First-principles data

Compound, Symmetry, Theory, Result
orthorhombic Sr4N2S, Cmcm, r2SCAN meta-GGA, Sr root mean square displacement (1D RMSD) at 0 K 0.043 Å; N root mean square displacement (1D RMSD) at 0 K 0.068 Å; S root mean square displacement (1D RMSD) at 0 K 0.057 Å
β-tellurium(VI) oxide, -, r2SCAN meta-GGA, Te root mean square displacement (1D RMSD) at 0 K 0.026 Å; O root mean square displacement (1D RMSD) at 0 K 0.053 Å
AM-1 (Na2TiSi4O11·2H2O), -, r2SCAN meta-GGA, Na root mean square displacement (1D RMSD) at 0 K 0.068 Å; Ti root mean square displacement (1D RMSD) at 0 K 0.040 Å; H root mean square displacement (1D RMSD) at 0 K 0.148 Å; Si root mean square displacement (1D RMSD) at 0 K 0.043 Å; O root mean square displacement (1D RMSD) at 0 K 0.069 Å
tetragonal Cs3LaI6, P42/m, r2SCAN+rVV10, Cs root mean square displacement (1D RMSD) at 0 K 0.056 Å; La root mean square displacement (1D RMSD) at 0 K 0.042 Å; I root mean square displacement (1D RMSD) at 0 K 0.055 Å
orthorhombic lanthanum scandium oxide, Pnma, r2SCAN meta-GGA, La root mean square displacement (1D RMSD) at 0 K 0.034 Å; Sc root mean square displacement (1D RMSD) at 0 K 0.039 Å; O root mean square displacement (1D RMSD) at 0 K 0.059 Å
tetragonal Ca4MnO5, I4/m, r2SCAN+U, Ca root mean square displacement (1D RMSD) at 0 K 0.044 Å; Mn root mean square displacement (1D RMSD) at 0 K 0.049 Å; O root mean square displacement (1D RMSD) at 0 K 0.059 Å
Y2ZnRhO6, P21/c, r2SCAN meta-GGA, Y root mean square displacement (1D RMSD) at 0 K 0.037 Å; Zn root mean square displacement (1D RMSD) at 0 K 0.040 Å; Rh root mean square displacement (1D RMSD) at 0 K 0.030 Å; O root mean square displacement (1D RMSD) at 0 K 0.056 Å
orthorhombic LaInS3, Pnma, r2SCAN meta-GGA, La root mean square displacement (1D RMSD) at 0 K 0.038 Å; In root mean square displacement (1D RMSD) at 0 K 0.039 Å; S root mean square displacement (1D RMSD) at 0 K 0.052 Å
Ca3TaN3, Cmcm, r2SCAN meta-GGA, Ca root mean square displacement (1D RMSD) at 0 K 0.048 Å; Ta root mean square displacement (1D RMSD) at 0 K 0.029 Å; N root mean square displacement (1D RMSD) at 0 K 0.061 Å
tetragonal Sr4GeTe5, I4, r2SCAN+rVV10, Sr root mean square displacement (1D RMSD) at 0 K 0.046 Å; Ge root mean square displacement (1D RMSD) at 0 K 0.061 Å; Te root mean square displacement (1D RMSD) at 0 K 0.042 Å
monoclinic SbBrO2F6, P2/c, r2SCAN+rVV10, Sb root mean square displacement (1D RMSD) at 0 K 0.040 Å; Br root mean square displacement (1D RMSD) at 0 K 0.048 Å; O root mean square displacement (1D RMSD) at 0 K 0.081 Å; F root mean square displacement (1D RMSD) at 0 K 0.074 Å
rhombohedral InAsO3, R3m, r2SCAN meta-GGA, In root mean square displacement (1D RMSD) at 0 K 0.036 Å; As root mean square displacement (1D RMSD) at 0 K 0.042 Å; O root mean square displacement (1D RMSD) at 0 K 0.062 Å
cubic MnAlCr4S8, F-43m, r2SCAN meta-GGA, Mn root mean square displacement (1D RMSD) at 0 K 0.046 Å; Al root mean square displacement (1D RMSD) at 0 K 0.051 Å; Cr root mean square displacement (1D RMSD) at 0 K 0.042 Å; S root mean square displacement (1D RMSD) at 0 K 0.049 Å
corundum (aluminium oxide), -, r2SCAN meta-GGA, Al root mean square displacement (1D RMSD) at 0 K 0.041 Å; O root mean square displacement (1D RMSD) at 0 K 0.047 Å
tetragonal Sr4MnF10, I4/m, r2SCAN+U, Sr root mean square displacement (1D RMSD) at 0 K 0.039 Å; Mn root mean square displacement (1D RMSD) at 0 K 0.049 Å; F root mean square displacement (1D RMSD) at 0 K 0.066 Å
FeTa2O6, P42/mnm, r2SCAN+U, Fe root mean square displacement (1D RMSD) at 0 K 0.042 Å; Ta root mean square displacement (1D RMSD) at 0 K 0.029 Å; O root mean square displacement (1D RMSD) at 0 K 0.054 Å
Y3O4Br, Cmcm, r2SCAN meta-GGA, Y root mean square displacement (1D RMSD) at 0 K 0.035 Å; O root mean square displacement (1D RMSD) at 0 K 0.056 Å; Br root mean square displacement (1D RMSD) at 0 K 0.052 Å
triclinic KNaS2O7, P-1, r2SCAN meta-GGA, K root mean square displacement (1D RMSD) at 0 K 0.067 Å; Na root mean square displacement (1D RMSD) at 0 K 0.073 Å; S root mean square displacement (1D RMSD) at 0 K 0.049 Å; O root mean square displacement (1D RMSD) at 0 K 0.070 Å
rhombohedral AgIn4SbSe8, R3m, r2SCAN+rVV10, Ag root mean square displacement (1D RMSD) at 0 K 0.051 Å; In root mean square displacement (1D RMSD) at 0 K 0.045 Å; Sb root mean square displacement (1D RMSD) at 0 K 0.044 Å; Se root mean square displacement (1D RMSD) at 0 K 0.046 Å
PdSnF6, P-31c, r2SCAN meta-GGA, Pd root mean square displacement (1D RMSD) at 0 K 0.038 Å; Sn root mean square displacement (1D RMSD) at 0 K 0.035 Å; F root mean square displacement (1D RMSD) at 0 K 0.066 Å
B11 ZrAg, -, r2SCAN meta-GGA, Zr root mean square displacement (1D RMSD) at 0 K 0.037 Å; Ag root mean square displacement (1D RMSD) at 0 K 0.040 Å
L12 Pd3Sn, Pm-3m, r2SCAN meta-GGA, Pd root mean square displacement (1D RMSD) at 0 K 0.038 Å; Sn root mean square displacement (1D RMSD) at 0 K 0.036 Å
rhombohedral Mn3Fe3Si2, R3m, r2SCAN meta-GGA, Mn root mean square displacement (1D RMSD) at 0 K 0.041 Å; Fe root mean square displacement (1D RMSD) at 0 K 0.041 Å; Si root mean square displacement (1D RMSD) at 0 K 0.050 Å
huntite-type thulium aluminium borate, -, r2SCAN meta-GGA, Tm root mean square displacement (1D RMSD) at 0 K 0.032 Å; Al root mean square displacement (1D RMSD) at 0 K 0.042 Å; B root mean square displacement (1D RMSD) at 0 K 0.049 Å; O root mean square displacement (1D RMSD) at 0 K 0.052 Å
monoclinic Ca2Bi2O2S3, C2/m, r2SCAN meta-GGA, Ca root mean square displacement (1D RMSD) at 0 K 0.051 Å; Bi root mean square displacement (1D RMSD) at 0 K 0.034 Å; O root mean square displacement (1D RMSD) at 0 K 0.059 Å; S root mean square displacement (1D RMSD) at 0 K 0.060 Å
cubic FeIr3, Pm-3m, r2SCAN meta-GGA, Fe root mean square displacement (1D RMSD) at 0 K 0.040 Å; Ir root mean square displacement (1D RMSD) at 0 K 0.027 Å
CsHBrCl, Ima2, r2SCAN+rVV10, Cs root mean square displacement (1D RMSD) at 0 K 0.055 Å; H root mean square displacement (1D RMSD) at 0 K 0.154 Å; Br root mean square displacement (1D RMSD) at 0 K 0.063 Å; Cl root mean square displacement (1D RMSD) at 0 K 0.077 Å
monoclinic InAl2As3, Cc, r2SCAN+rVV10, In root mean square displacement (1D RMSD) at 0 K 0.041 Å; Al root mean square displacement (1D RMSD) at 0 K 0.052 Å; As root mean square displacement (1D RMSD) at 0 K 0.041 Å
triclinic Y4Zr3O12, P-1, r2SCAN meta-GGA, Y root mean square displacement (1D RMSD) at 0 K 0.034 Å; Zr root mean square displacement (1D RMSD) at 0 K 0.033 Å; O root mean square displacement (1D RMSD) at 0 K 0.055 Å
triclinic Y3TaO7, P-1, r2SCAN meta-GGA, Y root mean square displacement (1D RMSD) at 0 K 0.035 Å; Ta root mean square displacement (1D RMSD) at 0 K 0.027 Å; O root mean square displacement (1D RMSD) at 0 K 0.057 Å
tetragonal AgAlGeTe4, I-4, r2SCAN+rVV10, Ag root mean square displacement (1D RMSD) at 0 K 0.050 Å; Al root mean square displacement (1D RMSD) at 0 K 0.056 Å; Ge root mean square displacement (1D RMSD) at 0 K 0.044 Å; Te root mean square displacement (1D RMSD) at 0 K 0.042 Å
monoclinic ScWN3, P21/m, r2SCAN meta-GGA, Sc root mean square displacement (1D RMSD) at 0 K 0.041 Å; W root mean square displacement (1D RMSD) at 0 K 0.026 Å; N root mean square displacement (1D RMSD) at 0 K 0.054 Å